Crystal & Symmetry & System & Functional & Remark & Result \\
\hline
Ca$_2$Pt$_3$PdSi$_4$ & C222 & - & optB88-vdW & - & mean density of states in a window of roughly ±0.4 eV centred on E$_F$ 0.422 states/eV per atom \\
SnGe3S2TeSe & Cm & - & PET-OMat-S (machine-learned potential) & - & formation energy -0.22 eV/atom \\
Cr3B2 & P4/mbm & neutral B vacancy, 30-atom cell, B-rich & DFT (PBEsol) & - & E$_f$ 1.95 eV \\
La$_2$Zr$_2$O$_7$ pyrochlore & - & substitutional Fe on the Zr site, 1 in 8 & DFT (PBEsol) & - & total spin moment per cell 4 Bohr magnetons; maximum atom-resolved spin moment 3.091 Bohr magnetons \\
Ti$_3$InN & C2/m & - & PET-OMAD-S (machine-learned potential) & - & lowest optical phonon frequency at Γ (imaginary shown as negative) 107.6 cm-1 \\
CdGeAsP & I212121 & - & r2SCAN+rVV10 & - & median optical excitation energy 3.603 eV \\
TaIrRhZn & I-4m2 & neutral Ta vacancy, 32-atom cell, from the pure elements & SevenNet-0 (machine-learned potential) & doubtful: it relaxed to a cell whose proportions differ from the given one's by over 8% & E$_f$ 1.44 eV \\
Ta$_7$NbN$_4$ & P3m1 & substitutional B on the N site (site 4 of 4), 1 in 16 & r2SCAN meta-GGA & - & ΔE$_{sub}$ 0.57 eV \\